DFT results

Ti7Co3 (P63mc), neutral Ti vacancy (site 2 of 3), 40-atom cell, Ti-rich by r2SCAN → defect formation energy 2.3 eV
cubic cobalt aluminum germanide (Co$_{2}$AlGe) (Fm-3m, #225), Ga$_{Al}$ center, site fraction 1/8 by BLYP → density of states within about 0.4 eV of the Fermi level 0.498 states/eV per atom, spin polarisation near the Fermi level 14.55 %, net spin moment of the cell 9.457 μB, largest spin moment on one atom 0.619 μB
tetragonal intermetallic Sc$_{3}$Pd$_{2}$ (P4/mmm, #123), (110) slab, t$_{film}$ = 9.2 Å by vdW-DF3-opt2 → work function 3.6 eV
lanthanum iron silicide (LaFe$_{2}$Si), (11-20) surface slab, slab thickness of about 8 Å, surface indexed in the ordered cell by MS1 → density of states within about 0.2 eV of the Fermi level 0.720 states/eV per atom, spin polarisation near the Fermi level -13.28 %, largest spin moment on one atom 1.939 μB
triclinic thallium tin chloride (TlSnCl$_{3}$) (P-1, #2), Ga$_{Sn}$ center, site fraction 1/6 by r2SCAN+rVV10 → computed widest gap near the Fermi level 1.003 eV, computed gap between filled and empty levels 0.852 eV
tetragonal MgLa$_{2}$CBi (P4/mmm, #123), V$_{Mg}^{0}$ center, vs. pure elements, 40 atoms/cell by AM05 (remark: doubtful: it includes the strain energy of another functional's geometry) → defect formation energy 1.0 eV
monoclinic USb$_{2}$O$_{6}$ (C2/m, #12) by HSE06+D3(BJ) → computed smallest direct gap 2.621 eV
monoclinic In$_{5}$GaP$_{4}$Sb$_{2}$ (Cm, #8), V$_{In}^{0}$ center (site 1 of 5), vs. pure elements, 36 atoms/cell by PBEsol → defect formation energy 1.6 eV